First-principles data

## Sn$_2$GeTe$_4$Se$_2$, two-dimensional (2D) nanosheet
rSCAN results
work function: 5.47 eV